With r²SCAN, we obtain for monoclinic HfTiCl8 in P2 (remark: doubtful) a conduction-band effective mass of 5.27 m_e.
With r²SCAN, we obtain for orthorhombic Sc3InN4 in Cmmm a cell volume per atom of 12 Å³/atom.
As measured, unstrained SrTiO3 (perovskite, Pm-3m) has a band gap of 3.26 eV. Calculations on cubic perovskite STO (uniaxial strain ε = -1.2% along [111]) with PBE0 yield a computed band-gap energy of 4.0 eV.
With revPBE, we obtain for cubic TiTaRu2 in Fm-3m a cell volume per atom of 16 Å³/atom.
With LDA, we obtain for MnTe in F-43m (at 3 GPa) a net magnetic moment μ of 2.1 μB per atom.
With GGA-PBE, we obtain for Na2PrTe2F in Cmmm a net magnetic moment μ of 0.3 μB per atom.
Calculations on hexagonal CoCu in P-6m2 (under biaxial strain of +0.75% in the (10-10) plane) with LDA (VWN) yield a net magnetic moment μ of 0.8 μB per atom.
Calculations on tetragonal ZrHfO4 in P-4m2 (+2% biaxial strain in (001), no Poisson relaxation) with HSE06@PBE yield a computed direct gap Eg,dir of 6.064 eV.